Calculated properties

Within DFT-r2SCAN, BiNdTe in P4/nmm, tetragonal (remark: doubtful) is found to have an electronic DOS in a window of about ±0.2 eV centered on the Fermi energy of 0.471 states/eV per atom.